We ran PET-OMat-S (machine-learned potential) on Co3PuC (Pm-3m) and found that its mean atomic volume is 12.2 Å³ per atom.
We ran BLYP on SrNaSbCl6 (P312) and found that its Hill-averaged shear modulus GH is 7.32 GPa, its Hill-averaged Young's modulus is 19.77 GPa, its elastic stiffness c11 is 36.28 GPa, its elastic stiffness c12 is 21.89 GPa and its elastic stiffness c13 is 16.26 GPa.
We ran DFT-r2SCAN on Li4HfSc5 (P4/mmm) (on the lattice of Sc5HfCu4) and found that its K0 is 75 GPa.
We ran DFT-r2SCAN on Ba2Fe2O5 (dibarium ferrite) (P4/mmm) (spins up-down-up-down) (remark: doubtful) and found that its energy relative to the FM-initialized state is -222.7 meV per Fe atom.
We ran DFT-r2SCAN on SrAu5Zn (I-4m2) and found that its a-axis lattice constant is 7.191 Å, its c is 5.329 Å, its density is 13.71 g/cc and its average distance from each atom to its closest neighbor is 2.812 Å.
When Al2In2PSb3 (P-4m2) is calculated with PET-OMat-S (machine-learned potential) (remark: without LO-TO splitting), the highest phonon wavenumber at q = 0 (without LO–TO splitting) is 324 cm-1.
We ran DFT-HSE06 on Pt3Re (P63/mmc) and found that its K0 is 315 GPa.
When Mn2HfBa3O9 (P-3m1) (+3% shear strain between [0001] and [11-20]) is calculated with DFT-PBEsol (remark: doubtful), the me* is 0.60 mₑ.